| crystal | space group | functional | density of states within about 0.4 eV of the Fermi energy [states/eV per atom] |
|---|---|---|---|
| IrNiSi | F-43m, No. 216 | r2SCAN | 0.388 |